Computed values

r2SCAN on HSE06 geometries run on m-HfO₂, Taᵢ defect, charge -2, spin 1/2, about C1 symmetry, nucleus: Ta with 5 O at 2.12 to 2.22 Å and 3 Hf at 2.56 to 2.84 Å, part of the defect and with the most spin (remark: transition-metal guests' couplings missed their lab check; this charge is never the stable one; the orbital term is left out, and may be large; the isotropic part lacks core polarization; in a test radical the isotropic part was over 25% off the all-electron value) finished: dipolar hyperfine coupling constant of ¹⁸¹Ta (T in A∥ = a_iso + 2T) = 34.3 MHz
HSE06 run on β-Si₃N₄, Taᵢ defect, charge +2, spin 3/2, about S6 symmetry, nucleus: Ta with 6 N at 2.37 Å, part of the defect and with the most spin (remark: transition-metal guests' couplings missed their lab check; the orbital term is left out, and may be large; the isotropic part lacks core polarization; in a test radical the isotropic part was over 25% off the all-electron value) finished: dipolar hyperfine coupling constant of ¹⁸¹Ta (T in A∥ = a_iso + 2T) = -0.16 MHz